orthorhombic PdPtSTe (Pmm2), Sb_Te, x_Sb = 12.5% by GGA-PBEsol => lattice constant a 3.569 Å, lattice constant b 3.707 Å, lattice constant c 6.588 Å, mean distance from the doped site to its 4 nearest neighbours 2.533 Å, change in volume per atom -1.274 %
cubic NbTaMo₂ (Fm3̄m), (110)-oriented surface, 9.0 Å thick film by GGA-PBEsol => surface energy 2.9 J/m2
rhombohedral NiZnSe₂ (R3̄m), (112̄0)-oriented surface, 5.4 Å thick film by GGA-PBE => calculated band gap 0.0 eV
rhombohedral Ta₂WCo₉ (R3̄m), (0001)-oriented surface, 18.4 Å thick film by GGA-PBE (remark: doubtful: it includes the strain energy of another functional's geometry) => surface energy 2.7 J/m2